Computed values

formula & case & theory & remark & result \\
\hline
Ru(0001) with one fcc-bound H atom per top-layer Ru atom & C atom (in C11H24HfN3, which has no bond to the surface; bonded to 3 H and N; 3.9 Å above the adsorbate-free surface's top heavy atom) of reacted HfCp(NMe2)3 (turned into C11H24HfN3 (with H from the slab, with no bond to the surface)), adsorbed at a surface density of 0.99 × 10¹⁴ per cm² & r²SCAN ΔSCF on r²SCAN+rVV10 geometries & not checked against measurements; other products may be lower & initial-state part of the C 1s shift (relative to C bonded to 3 H and N in gaseous HfCp(NMe2)3, after adding the adsorbate-free surface's work function) 1.97 eV \\
a-InGaZnO4 & In atom (bonded to 6 O; 3.24 Å from the defect) at interstitial H (charge -1; as a hydroxyl; nearest metals In at 2.4 Å, Zn at 2.5 Å, Ga at 2.6 Å, Zn at 2.9 Å and In at 3.0 Å) & LAK on r²SCAN geometries & such values missed their lab check, which had only other elements; a learned potential made the glass; the structure isn't a minimum in HSE06; it may ionize in a larger cell; metals trap two of the electrons, and in HSE06 such forms are almost never as stable as charge +1; the sign means little, as η is near 1 & ¹¹⁵In nuclear quadrupole coupling constant (C_Q) -192 MHz \\